Calculated properties

PBE+D3(BJ) predicts that ordered CaMg0.5Cd0.5F4 (space group Pmm2) (remark: doubtful: the cell and its end members may not have kept one structure) has an enthalpy of mixing ΔH_mix from the Pmmn end members CaCdF4 and CaMgF4 of 7.371 meV/atom.